Computed values

When a Ti dopant on a Sc site (Ti_{Sc}) in ScInGaN3 (scandium indium gallium nitride) (space group Cc) (1/6 substitution) is calculated with r2SCAN meta-GGA, the calculated largest eigenvalue gap in the neighborhood of the Fermi level is 2.449 eV and the calculated gap between the highest occupied and lowest unoccupied levels is 0.000 eV.